DFT results

Compound, Symmetry, Functional, Result
YMg2Co, Cmcm, r²SCAN, cobalt electric field gradient (V_zz) -2.65 ×10²¹ V/m²; Co-site field-gradient asymmetry parameter 0.20; magnitude of the Co quadrupole coupling constant 26.9 MHz; highest pure quadrupole resonance frequency of cobalt 5.74 MHz
YMg6Ag4, P-6m2, r²SCAN, yttrium electric field gradient (V_zz) -2.81 ×10²¹ V/m²; Y-site field-gradient asymmetry parameter 0.00
Zr5FeBi2, Pbam, r²SCAN, iron electric field gradient (V_zz) 7.52 ×10²¹ V/m²; Fe-site field-gradient asymmetry parameter 0.68; bismuth electric field gradient (V_zz) -9.99 ×10²¹ V/m²; Bi-site field-gradient asymmetry parameter 0.92; magnitude of the Bi quadrupole coupling constant 102 MHz; highest pure quadrupole resonance frequency of bismuth 15.8 MHz
MgFeBr4, C2/m, r2SCAN+U+rVV10, magnesium electric field gradient (V_zz) 0.113 ×10²¹ V/m²; Mg-site field-gradient asymmetry parameter 0.01; magnitude of the Mg quadrupole coupling constant 0.542 MHz; highest pure quadrupole resonance frequency of magnesium 0.163 MHz; iron electric field gradient (V_zz) 20.3 ×10²¹ V/m²; Fe-site field-gradient asymmetry parameter 0.07
Tl2MnGeTe4, I-42m, r2SCAN+rVV10, germanium electric field gradient (V_zz) 0.86 ×10²¹ V/m²; Ge-site field-gradient asymmetry parameter 0.01; magnitude of the Ge quadrupole coupling constant 4.05 MHz; highest pure quadrupole resonance frequency of germanium 0.676 MHz; tellurium electric field gradient (V_zz) 46.9 ×10²¹ V/m²; Te-site field-gradient asymmetry parameter 0.07
LaTe2, Immm, r2SCAN+rVV10, lanthanum electric field gradient (V_zz) -2.12 ×10²¹ V/m²; La-site field-gradient asymmetry parameter 0.80; magnitude of the La quadrupole coupling constant 10.6 MHz; highest pure quadrupole resonance frequency of lanthanum 2.11 MHz
LaRhCu2, Pmmn, r²SCAN, copper electric field gradient (V_zz) 5.61 ×10²¹ V/m²; Cu-site field-gradient asymmetry parameter 0.15; magnitude of the Cu quadrupole coupling constant 29.8 MHz; highest pure quadrupole resonance frequency of copper 15.0 MHz
Ba2AgZn3Bi4, P-4m2, r2SCAN+rVV10, barium electric field gradient (V_zz) -0.40 ×10²¹ V/m²; Ba-site field-gradient asymmetry parameter 0.70; magnitude of the Ba quadrupole coupling constant 2.29 MHz; highest pure quadrupole resonance frequency of barium 1.23 MHz; silver electric field gradient (V_zz) 0.97 ×10²¹ V/m²; Ag-site field-gradient asymmetry parameter 0.00
NaGaCr4S8, F-43m, r²SCAN, sodium electric field gradient (V_zz) 0.036 ×10²¹ V/m²; Na-site field-gradient asymmetry parameter 0.00; magnitude of the Na quadrupole coupling constant 0.090 MHz; highest pure quadrupole resonance frequency of sodium 0.045 MHz; gallium electric field gradient (V_zz) 0.188 ×10²¹ V/m²; Ga-site field-gradient asymmetry parameter 0.00
Sc2PtZn, P4/mmm, r²SCAN, scandium electric field gradient (V_zz) 1.89 ×10²¹ V/m²; Sc-site field-gradient asymmetry parameter 0.63; magnitude of the Sc quadrupole coupling constant 10.1 MHz; highest pure quadrupole resonance frequency of scandium 2.07 MHz; zinc electric field gradient (V_zz) -2.34 ×10²¹ V/m²; Zn-site field-gradient asymmetry parameter 0.00
C13H13CuN3O3, P2_1, r2SCAN+rVV10, copper electric field gradient (V_zz) -14.0 ×10²¹ V/m²; Cu-site field-gradient asymmetry parameter 0.22; magnitude of the Cu quadrupole coupling constant 74.3 MHz; highest pure quadrupole resonance frequency of copper 37.4 MHz
KAgSbBr5, C2/c, r2SCAN+rVV10, antimony electric field gradient (V_zz) 6.13 ×10²¹ V/m²; Sb-site field-gradient asymmetry parameter 0.51; magnitude of the Sb quadrupole coupling constant 80.4 MHz; highest pure quadrupole resonance frequency of antimony 23.0 MHz
Ba2AuGaN, P2_1/m, r2SCAN+rVV10, gallium electric field gradient (V_zz) -17.5 ×10²¹ V/m²; Ga-site field-gradient asymmetry parameter 0.42; magnitude of the Ga quadrupole coupling constant 72.5 MHz; highest pure quadrupole resonance frequency of gallium 37.3 MHz; nitrogen electric field gradient (V_zz) -0.88 ×10²¹ V/m²; N-site field-gradient asymmetry parameter 0.71
Ba2Ag3In4Ga, P-4m2, r²SCAN, barium electric field gradient (V_zz) 3.27 ×10²¹ V/m²; Ba-site field-gradient asymmetry parameter 0.68; magnitude of the Ba quadrupole coupling constant 18.7 MHz; highest pure quadrupole resonance frequency of barium 10.0 MHz; gallium electric field gradient (V_zz) -3.60 ×10²¹ V/m²; Ga-site field-gradient asymmetry parameter 0.00
SrCaMnTe3, Cmcm, r2SCAN+rVV10, strontium electric field gradient (V_zz) -2.92 ×10²¹ V/m²; Sr-site field-gradient asymmetry parameter 0.11; magnitude of the Sr quadrupole coupling constant 21.5 MHz; highest pure quadrupole resonance frequency of strontium 3.59 MHz; calcium electric field gradient (V_zz) 0.54 ×10²¹ V/m²; Ca-site field-gradient asymmetry parameter 0.07
Ba2VSi2O8, P4bm, r2SCAN+U, barium electric field gradient (V_zz) -14.9 ×10²¹ V/m²; Ba-site field-gradient asymmetry parameter 0.11; magnitude of the Ba quadrupole coupling constant 85.0 MHz; highest pure quadrupole resonance frequency of barium 42.6 MHz; vanadium electric field gradient (V_zz) 10.5 ×10²¹ V/m²; V-site field-gradient asymmetry parameter 0.00